DFT results

We ran r²SCAN on interstitial Ca in orthorhombic Lu2W3O12 and found that its Ca–host binding energy for a single guest atom is 1.05 eV, its voltage on addition of one Ca atom is 0.52 V, its volume change on inserting one Ca atom is -39.4 Å³ and its net spin moment change of the simulation cell after inserting one calcium atom is 2 Bohr magnetons.

We ran r²SCAN on interstitial Ca in HfZr2N4 (Cmcm, orthorhombic) (remark: may include the filling of a band, with the framework broken) and found that its Ca–host binding energy for a single guest atom is -3.49 eV.

We ran r²SCAN on interstitial Ca in cubic Zr3N4 (remark: may include the filling of a band, for that concentration alone, with the framework broken) and found that its Ca–host binding energy for a single guest atom is 0.37 eV.